First-principles data

| Formula | Symmetry | Case | Functional | Unit cell dimension a [angstrom] | Lattice parameter b [angstrom] | c lattice constant [angstrom] | avg. dopant–NN distance (7 neighbors) [angstrom] | per-atom volume change ΔV/V0 [%] |
|---|---|---|---|---|---|---|---|---|
| HfZrO4 | P21 | Sc substituting for Zr, 1 in 4 | DFT (PBE) | 5.208 | 5.210 | 5.339 | 2.197 | -0.259 |